rigid-ion Morse (force field) run on tetragonal Ba4Sn3O10 (I4/mmm, No. 139) finished: Voigt–Reuss–Hill shear modulus = 64.60 GPa, VRH Young's modulus = 165.5 GPa, elastic stiffness c11 = 229.3 GPa, elastic stiffness c12 = 78.96 GPa, elastic stiffness c13 = 75.01 GPa, elastic stiffness c33 = 218.2 GPa